First-principles data

GGA-PBEsol predicts that ScPt4Sn5 (No. 187) has a lowest zone-centre optical mode frequency of 37 cm-1, a highest Γ-point phonon frequency without LO–TO splitting of 178 cm-1 and a frequency of Sc vibrating in phase with its periodic images of 164 cm-1.
r2SCAN+rVV10 gives NdAsSe (No. 44) a crystal density of 6.84 g/cm3 and a decomposition energy (negative if stable) of 13 meV atom⁻¹.